Simulation summary

a free-standing (100) film of 6 cation layers cut from cubic (fluorite, Fm-3m) CeO2 (with 1 × (O replaced by 2 Cl) on each face per 29 Å² cell) was studied in r²SCAN+rVV10 (remark: not checked against measurements), where its effective CN in cation plane 1, numbered from the surface inward and averaged over both faces equals 6.5, its effective CN in cation plane 2, numbered from the surface inward and averaged over both faces equals 7.9 and its effective CN in cation plane 3, numbered from the surface inward and averaged over both faces equals 8.0.
a 5-layer MoSe₂ slab with the stacking sequence AbA-BcB-AbA-CaC-AbA (sites lettered from the bottom, anions in capitals) was studied in rev-vdW-DF2 with spin-orbit coupling (remark: not checked against measurements), where its CBM energy at 0.56 of the distance from Γ to K, referenced to the top-surface vacuum level equals -4.323 eV, its contribution of layer 1 from the bottom to the conduction band minimum equals 4 %, its contribution of layer 2 from the bottom to the conduction band minimum equals 12 %, its contribution of layer 3 from the bottom to the conduction band minimum equals 30 %, its contribution of layer 4 from the bottom to the conduction band minimum equals 40 % and its contribution of layer 5 from the bottom to the conduction band minimum equals 14 %.